Simulation summary

Compound, Case, Functional, Remark, Result
amorphous In-Zn-O with In:Zn = 1:2, "O atom (bonded to 2 In and 2 Zn; 2.78 Å from the defect) at interstitial H (charge -1; as H on metal; nearest metals Zn at 1.8 Å, In at 2.0 Å, Zn at 2.8 Å, Zn at 3.0 Å and In at 3.0 Å)", r2SCAN, "such values missed their lab check; a learned potential made the glass; usually not the lowest form at this charge; the sign means little, as η is near 1", C_Q(¹⁷O) -2.13 MHz; asymmetry parameter η of the electric field gradient tensor 0.98
"amorphous mixed oxide of indium, gallium and zinc in the atomic proportions 2:3:1", "O atom (bonded to 2 In, 1 Ga and 1 Zn; 3.09 Å from the defect) at interstitial H (charge +1; as a hydroxyl; nearest metals Zn at 2.3 Å, Zn at 2.4 Å, Ga at 2.4 Å, Ga at 2.5 Å and In at 3.0 Å)", HSE06 on r2SCAN geometries, such values missed their lab check; a learned potential made the glass, C_Q(¹⁷O) 2.44 MHz
"amorphous mixed oxide of indium, gallium and zinc in the atomic proportions 1:4:1", "O atom (bonded to 3 Ga; 2.81 Å from the defect) at an O vacancy (charge +2; the missing O was bonded to 2 Ga and 1 Zn; nearest metals Ga at 1.9 Å, Zn at 2.1 Å, Ga at 2.6 Å, Ga at 3.4 Å and Ga at 3.4 Å)", r2SCAN, such values missed their lab check; a learned potential made the glass; includes a lasting rearrangement of the glass, C_Q(¹⁷O) 5.89 MHz; asymmetry parameter η of the electric field gradient tensor 0.66
"amorphous mixed oxide of indium, gallium and zinc in the atomic proportions 4:1:1", "O atom (bonded to 2 In and 1 Ga at 1.85 to 2.49 Å), undefected host, quenched structure no. 7", r2SCAN, such values missed their lab check; a learned potential made the glass, C_Q(¹⁷O) 4.18 MHz; asymmetry parameter η of the electric field gradient tensor 0.37